We ran PBEsol ΔSCF on r2SCAN+rVV10 geometries on a Se atom (in HSe; bonded to H, and to 2 Hf of the surface) of reacted H2Se (split into HSe (on Hf) and H (on O)) on clean m-HfO2(-111) (areal coverage of 0.76 per square nanometer) (remark: its lab check passed, but had no case like this; its calibration, in a metal, may not carry over; other products may be lower) and found that its BE(Se 3d5/2) relative to E_vac of the surface prior to adsorption (single-line experimental calibration) is 59.33 eV.